Computed values

Q: What does r2SCAN give for CsKC8N6 [Cm, monoclinic] (remark: doubtful: the cell and its end members may not have kept one structure)?
A: The alloy formation enthalpy from the P-1 parent compounds KC4N3 and CsC4N3 is 2.985 meV/atom.